Computed values

| crystal | system | theory | remark | Bader charge of the reacting Mo atom at the transition state [e] | Bader charge of the reacting S atom at the transition state [e] |
|---|---|---|---|---|---|
| MoS2 monolayer in which one upper S atom in 16 is vacant | etch step O2(g) → O (on 1 Mo and 1 S) + O (on 3 Mo) (O2 breaking its O-O bond), periodic slab with a lateral area of 1.40 nm² | r²SCAN+rVV10 | charges from the smooth valence density | 1.48 | -0.29 |